When a substitutional indium dopant neighboring a substitutional indium dopant in diamond cubic elemental silicon (charge -1, spin 1/2, about D3d symmetry, nucleus: Si with 4 Si at 2.34 to 2.36 Å, 7.55 Å from the atom with the most spin, mean of 6 alike) is calculated with DD-PBE0 on HSE06 geometries, the local spin population from Voronoi analysis is 0.007 electrons.